We ran HSE06+D3 on Na2Te (P63/mmc) and found that its calculated least direct gap is 2.56 eV, its calculated band gap with spin-orbit coupling is 2.29 eV, its density is 3.23 g/cm³ and its energy above competing phases is 154 meV/atom. Experiment gives Na2Te (Fm-3m) a density of 2.9 g/cm³.